Simulation summary

According to r2SCAN+rVV10, a free-standing (111) slab of cubic (Fm-3m) ZrO$_{2}$ with 5 cation layers (2 × (O → NH) per face per cell, cell area 45 Å²) (remark: not checked against measurements; the film left that phase as it relaxed, and what it became depends on the search) has a percentage change from bulk in the separation of cation layers 1 and 2 (labelled from the surface inwards, mean of upper and lower faces) of 0.3 % and a percentage change from bulk in the separation of cation layers 2 and 3 (labelled from the surface inwards, mean of upper and lower faces) of 1.7 %.
According to r2SCAN+rVV10, a free-standing (-201) film of 6 cation layers cut from β (C2/m) Ga2O3 (indexed on a 12.2 × 3.0 × 5.8 Å cell, 2×1 cell, with 2 × (O added as a peroxide) on each face per 45 Å² cell) (remark: not checked against measurements) has a percentage change from bulk in the separation of cation layers 1 and 2 (labelled from the surface inwards, mean of upper and lower faces) of 12.5 %, a percentage change from bulk in the separation of cation layers 2 and 3 (labelled from the surface inwards, mean of upper and lower faces) of -2.2 % and a percentage change from bulk in the separation of cation layers 3 and 4 (labelled from the surface inwards, mean of upper and lower faces) of 1.8 %.